Calculated properties

Within transition-state theory on HSE06-D3(BJ)//r2SCAN+rVV10, trimethylaluminium adsorbed on a full inhibitor layer of aniline (bound by aniline + OH* → C6H6N* + H2O; 4.5 per nm²), less one molecule per cell, on non-crystalline Al$_{2}$O$_{3}$ with 7.2 surface OH groups per square nanometer (1.11 nm² periodic slab, gas held at 10 Pa) (remark: not checked against measurements; one patch of a glass that a learned potential made; the slab has a lower form; with estimated vibrations) is found to have a log10 of the equilibrium fractional coverage by the intact molecule at 250 °C, ignoring reactions of -3.0.